ωB97M-V/SMD//B3LYP-D4 with no outer waters run on [GeF₂(OH)]⁻ dissolved in water, three-coordinate pyramidal, singlet finished: HOMO energy = -8.677 eV, lowest unoccupied MO energy (orbital may be spatially diffuse) = 1.378 eV, solvation free energy (continuum model) = -266.2 kJ/mol, μ (center-of-mass origin) = 5.32 D
ωB97M-V/SMD//B3LYP-D4 with no outer waters run on aqueous [Pt(C₂H₃N₃)₂(H₂O)₂]²⁺ ion, square planar, singlet, ligand bound by 2 ring N, protonated at ring N ×2; ligand, in any protonation state: 1,2,4-triazole finished: HOMO energy = -10.134 eV, lowest unoccupied MO energy (orbital may be spatially diffuse) = 0.452 eV, solvation free energy (continuum model) = -795.0 kJ/mol, μ (center-of-mass origin) = 4.32 D
ωB97M-V/SMD//B3LYP-D4 with no outer waters run on [MoO₂(C₆H₄O₂)₂]²⁻ dianion in the aqueous phase, distorted octahedral, singlet, ligand bound by 4 phenolic O; ligand, in any protonation state: catecholate finished: HOMO energy = -7.378 eV, lowest unoccupied MO energy (orbital may be spatially diffuse) = 0.404 eV, solvation free energy (continuum model) = -719.5 kJ/mol, μ (center-of-mass origin) = 7.09 D
ωB97M-V/SMD//B3LYP-D4 with no outer waters run on [AsO₂(C₆H₄O₂)]³⁻ in aqueous solution, trigonal pyramidal, singlet, ligand bound by 1 phenolic O; ligand, in any protonation state: catecholate finished: HOMO energy = -6.753 eV, lowest unoccupied MO energy (orbital may be spatially diffuse) = 1.422 eV, solvation free energy (continuum model) = -1783.9 kJ/mol, μ (center-of-mass origin) = 12.32 D
ωB97M-V/SMD//B3LYP-D4 with no outer waters run on aqueous [ReO3(H2PO4)(H2O)2], distorted octahedral, singlet, ligand bound by 1 phosphoryl O, protonated at phosphoryl O ×2; ligand, in any protonation state: phosphate finished: HOMO energy = -11.224 eV, lowest unoccupied MO energy (orbital may be spatially diffuse) = -0.631 eV, solvation free energy (continuum model) = -155.8 kJ/mol, magnitude of the dipole moment = 11.37 D
ωB97M-V/SMD//B3LYP-D4 with no outer waters run on aqueous [Zr(C4H4O5)(OH)2(H2O)2], distorted pentagonal bipyramidal, singlet, ligand bound by 1 alcohol OH and 2 carboxyl O, protonated at coordinated alcohol O; ligand, in any protonation state: L-malate finished: HOMO energy = -10.277 eV, lowest unoccupied MO energy (orbital may be spatially diffuse) = 0.590 eV, solvation free energy (continuum model) = -251.5 kJ/mol, magnitude of the dipole moment = 17.91 D
ωB97M-V/SMD//B3LYP-D4 with no outer waters run on [RuO(SO₄)(H₂O)₄]⁰(aq), octahedral, triplet, ligand bound by 1 sulfuryl O; ligand, in any protonation state: sulfate finished: HOMO energy = -9.454 eV, lowest unoccupied MO energy (orbital may be spatially diffuse) = -0.548 eV, solvation free energy (continuum model) = -298.6 kJ/mol, magnitude of the dipole moment = 23.64 D